Computed values

- RbCdGeAs2 in P-1, (010) surface, 15.6 Å film: r²SCAN calculated E_gap 1.22 eV
- CoAl3 in P-3m1, (11-20) surface, 8.4 Å film: HSE06 calculated E_gap 0.00 eV
- O1 Sc3 Zn1 in Pm-3m: MS0 calculated E_gap 0.00 eV
- Ag1 Al1 Zr1 in Cmcm, (110)-oriented surface, 9.1 Å film: HSE06 calculated E_gap 0.00 eV
- Au1 Ca1 Pb2 in P4/nmm: HSE06 calculated E_gap 0.00 eV
- Al4 As2 Ga1 P3 in Cm, (010)-oriented surface, 5.9 Å film: HSE06 calculated E_gap 1.01 eV
- Li3As in P63/mmc, (0001) surface, 11.7 Å film: PBEsol+D3(BJ) calculated E_gap 0.91 eV
- Ag1 Mg1 Sr1 in Pnma, (100)-oriented surface, 7.7 Å film: HSE06 calculated E_gap 0.00 eV
- Ca5AuZn4 in P4/mmm: r²SCAN calculated E_gap 0.00 eV
- half-Heusler LuPtSb in F-43m, (110)-oriented surface, 9.1 Å film: r²SCAN calculated E_gap 0.00 eV
- Mg8 S1 Se5 Sn2 Te4 in Pm: HSE06 calculated E_gap 0.84 eV
- Pb4CdS5 in I4/m: LDA calculated E_gap 0.79 eV
- CoPd2Ni in R3m, (11-20) surface, 4.0 Å film: PBEsol calculated E_gap 0.00 eV
- Ag2 Al1 in P2₁/m, (010)-oriented surface, 8.9 Å film: r²SCAN+SOC calculated E_gap 0.00 eV
- Co1 Cu1 In1 Nb1 in F-43m: HISS+SOC calculated E_gap 0.23 eV
- K2 Se4 Tl1 V1 in I-42m, (001)-oriented surface, 11.4 Å film: HSE06 calculated E_gap 1.85 eV